Calculated properties

formula, system, functional, remark, net Co GPC at 100 °C [atoms/nm²], net Si GPC at 100 °C [atoms/nm²], net Co GPC at 200 °C [atoms/nm²], net Si GPC at 200 °C [atoms/nm²], net Co GPC at 400 °C [atoms/nm²], net Si GPC at 400 °C [atoms/nm²]
thermal ALD of CoSi2 on Si-terminated CoSi2(111) using CoCl2(TMEDA) followed by SiH3Cl, "doses: 10 Pa for 2 s then 100 Pa for 10 s, with 5 s purges, tmeda: tetramethylethylenediamine", a mean-field microkinetic model on RPBE//rev-vdW-DF2 (worse than guessing on published processes), "this model missed its lab check; growth from the precursor alone may be false; the precursor already loosens a ligand as it lands; the model has no sink for the precursor's carbon, so any that stays limits growth; some by-products' volatility is assumed; saturation is unsure, as dense layers rebuild the surface; no growth of CoSi2; that may be false, as this functional puts deposition too far uphill", 0.00, 0.00, 0.00, 0.00, 0.00, 0.0070